First-principles data

Task: estimate the HSE06 on r²SCAN geometries result for an O atom (bonded to 1 In, 1 Ga and 1 Zn; 2.66 Å from the defect) at an O vacancy (charge +2; the missing O was bonded to 2 In and 1 Zn; nearest metals In at 2.3 Å, Zn at 2.4 Å, In at 2.6 Å, Zn at 2.9 Å and In at 3.1 Å) in amorphous indium gallium zinc oxide with an atomic ratio of In:Ga:Zn = 4:1:1 (remark: such values missed their lab check; a learned potential made the glass).
Answer: ¹⁷O C_Q 5.34 MHz